Simulation summary

| crystal | case | theory | remark | result |
|---|---|---|---|---|
| a-In–Ga–Zn–O with cation ratio In:Ga:Zn = 3:1:2 | Zn atom (bonded to 4 O; 3.22 Å from the defect) at an O vacancy holding one H (charge +1; as H on metal; the missing O was bonded to 3 In and 1 Ga; nearest metals In at 2.0 Å, In at 2.2 Å, In at 2.3 Å, Ga at 2.8 Å and Zn at 3.2 Å) | LAK on r2SCAN geometries | such values missed their lab check; a learned potential made the glass | C_Q (e²qQ/h) of ⁶⁷Zn 13.0 MHz |
| reaction [TaO(OH)3(H2O)2] + HSO4⁻ + H⁺ ⇌ [Ta(SO4)(OH)3(H2O)2] + H2O in aqueous solution | ligand, in any protonation state: sulfate | ωB97M-V/C-PCM//B3LYP-D4 with no outer waters and a literature proton hydration energy | not checked against measurements, and ωB97M-V/SMD's mean absolute error on binding constants is 8.1 log units | log10 equilibrium constant (25 °C) 7.1 |